First-principles data

h-W2N3, O(N) center (3-fold site), 1 out of 24 by SCAN+rVV10 (remark: doubtful: it includes the strain energy of another functional's geometry) => energy of substitution -3.11 eV